Computed values

Task: estimate the hybrid DFT (HSE06) result for tetragonal Mg2ZnPN (space group P4/mmm).
Answer: magnetic moment per atom 0.0 μB/atom

Task: estimate the DFT (r2SCAN) result for tetragonal GaHf2NbO8 (gallium hafnium niobium oxide) (space group I-4).
Answer: magnetic moment per atom 0.0 μB/atom

Q: What does DFT (PBE) give for YbCuGeH (space group P4/nmm)?
A: The magnetic moment per atom is 0.0 μB/atom.

Task: estimate the r²SCAN+rVV10 result for NbGeAs (space group P4/nmm).
Answer: magnetic moment per atom 0.0 μB/atom

Task: estimate the DFT (r2SCAN) result for monoclinic V2O5 (vanadium pentoxide) (space group Cc).
Answer: magnetic moment per atom 0.0 μB/atom

Q: What does r²SCAN+rVV10 give for LiTlHgTe2 (space group I-4m2)?
A: The magnetic moment per atom is 0.0 μB/atom.

Q: What does DFT (r2SCAN) give for rhombohedral ordered K0.5Li2.5Sn (space group R-3m)?
A: The magnetic moment per atom is 0.0 μB/atom.

Q: What does DFT (r2SCAN) give for KNi2Sb2 (space group I4/mmm)?
A: The magnetic moment per atom is 0.0 μB/atom.

Task: estimate the DFT (r2SCAN) result for tetragonal Ra3BaN4H4 (space group I4mm).
Answer: magnetic moment per atom 0.0 μB/atom

Q: What does DFT-LDA give for cubic Li-Mg-Ir compound LiMg2Ir (space group Fm-3m)?
A: The magnetic moment per atom is 0.0 μB/atom.

Q: What does r²SCAN+rVV10 give for monoclinic Sc3RhO6 (scandium rhodium oxide) (space group C2/m)?
A: The magnetic moment per atom is 0.0 μB/atom.

Task: estimate the r²SCAN+rVV10 result for CaTlPbBi (space group Pmmm).
Answer: magnetic moment per atom 0.0 μB/atom

Task: estimate the r²SCAN+rVV10 result for tetragonal YTl6H (yttrium thallium hydride) (space group P4/nmm).
Answer: magnetic moment per atom 0.0 μB/atom

Task: estimate the DFT (r2SCAN) result for tetragonal Ti-W-Os compound TiWOs (space group P4mm).
Answer: magnetic moment per atom 0.0 μB/atom

Q: What does r²SCAN+rVV10 give for Sn3Se2Br2 (space group R-3m)?
A: The magnetic moment per atom is 0.0 μB/atom.

Task: estimate the r²SCAN+rVV10 result for rhombohedral Au-Sn compound Au4Sn5 (space group R3m).
Answer: magnetic moment per atom 0.0 μB/atom

Task: estimate the DFT (PBE) result for hexagonal Mg-Ni-Ga compound Mg6NiGa2 (space group P-62m).
Answer: magnetic moment per atom 0.0 μB/atom

Q: What does r²SCAN+rVV10 give for trigonal Bi2Te3 (bismuth telluride) (space group P-3m1)?
A: The magnetic moment per atom is 0.0 μB/atom.

Task: estimate the vdW-DF2 result for N3Br (space group Pmc21).
Answer: magnetic moment per atom 0.0 μB/atom

Q: What does r²SCAN+rVV10 give for monoclinic LiN3 (lithium azide) (space group C2/m)?
A: The magnetic moment per atom is 0.0 μB/atom.

Task: estimate the DFT (r2SCAN) result for orthorhombic Ba3GeTe (space group Pnma).
Answer: magnetic moment per atom 0.0 μB/atom

Q: What does DFT (r2SCAN) give for orthorhombic LuYS3 (lutetium yttrium sulfide) (space group Cmcm)?
A: The magnetic moment per atom is 0.0 μB/atom.

Q: What does DFT (r2SCAN) give for tetragonal Li-Pb-Sn compound Li2PbSn2 (space group P4/mmm)?
A: The magnetic moment per atom is 0.0 μB/atom.

Task: estimate the DFT (r2SCAN) result for rhombohedral Th-Co-Al compound Th2CoAl3 (space group R-3m).
Answer: magnetic moment per atom 0.0 μB/atom

Q: What does r²SCAN+rVV10 give for rhombohedral K2AgSb (potassium silver antimonide) (space group R3m)?
A: The magnetic moment per atom is 0.0 μB/atom.

Q: What does r²SCAN+rVV10 give for half-Heusler lithium zinc arsenide?
A: The magnetic moment per atom is 0.0 μB/atom.

Q: What does DFT-LDA give for tetragonal LaFe2Ge2 (lanthanum iron germanide) (space group I4/mmm)?
A: The magnetic moment per atom is 0.0 μB/atom.

Q: What does DFT (r2SCAN) give for cubic Ag2O (silver oxide) (space group Fm-3m)?
A: The magnetic moment per atom is 0.0 μB/atom.

Q: What does DFT (r2SCAN) give for SrS3 (space group Imm2)?
A: The magnetic moment per atom is 0.0 μB/atom.

Task: estimate the DFT (r2SCAN) result for CaSO4·2H2O (space group C2/c).
Answer: magnetic moment per atom 0.0 μB/atom

Task: estimate the hybrid DFT (HSE06) result for orthorhombic RbY2CuS4 (rubidium yttrium copper sulfide) (space group Cmcm).
Answer: magnetic moment per atom 0.0 μB/atom

Q: What does DFT (r2SCAN) give for rhombohedral CuScS2 (copper scandium sulfide) (space group R-3m)?
A: The magnetic moment per atom is 0.0 μB/atom.